Computed values

r2SCAN predicts that B trapped at a vacancy of Si in Mo3Si (Pm-3n) (B next to 12 Mo) has a shortest boron-molybdenum distance of 2.69 Å and a B offset from the closest perfect-lattice Si position (a vacancy) of 0.00 Å.